DFT results

HSE06 predicts that CrRh (Amm2) has a calculated band gap of 0.0 eV.